Calculated properties

[r²SCAN+rVV10] TaN/o-Hf0.5Zr0.5O2/TaN stack in short circuit ((001)-oriented Pca2_1 film, Ta-terminated (111) electrodes), 8 cation planes thick, ordered alloy, rock-salt TaN strained to fit the film, abrupt single-domain model, polarization counted from cubic fluorite, with 1/2 O removed and 1/2 F added for each outermost cation at its top interface, polarized toward the top interface (remark: not checked against measurements; an electrode reconstructed): out-of-plane polarization in the film's middle as a share of the bulk's = 112 %
[r²SCAN+rVV10] a shorted capacitor of tetragonal (P4mm) PbTiO3 (001) on SrO-ended SrRuO3(001) and under Al(001), 17 cation planes thick, ending in TiO2, cubic perovskite SrRuO3 and fcc Al strained to fit the film, abrupt single-domain model, polarized away from the top interface (remark: not checked against measurements; an electrode reconstructed; carriers spilled into the film in r2SCAN+rVV10, so barriers and fields reflect a pinned band edge, not the interface): out-of-plane polarization in the film's middle as a share of the bulk's = 98 %
[r²SCAN+rVV10] TiN/o-ZrO2/TiN stack in short circuit ((001)-oriented Pca2_1 film, Ti-terminated (111) electrodes), 8 cation planes thick, rock-salt TiN strained to fit the film, abrupt single-domain model, polarization counted from cubic fluorite, with 1/2 O added for each outermost cation at its top interface, polarized toward the top interface (remark: not checked against measurements): out-of-plane polarization in the film's middle as a share of the bulk's = 89 %
[r²SCAN+rVV10] shorted metal-ferroelectric-metal structure of Pca2_1 Hf0.5Zr0.5O2(111) with Ru(0001) as top and bottom electrodes, 6 cation planes thick, ordered alloy, hcp Ru strained to fit the film, abrupt single-domain model, polarization counted from cubic fluorite, with Mo in place of all the outermost cations and 1 O added for each outermost cation at its top interface, polarized away from the top interface (remark: not checked against measurements): out-of-plane polarization in the film's middle as a share of the bulk's = 81 %